Computed values

formula, space group, method, remark, highest Γ-point phonon frequency [cm-1]
rubidium palladium nickel hydride Rb2PdNiH6, P-3m1, MACE-MPA-0 (machine-learned potential), without LO-TO splitting, 1392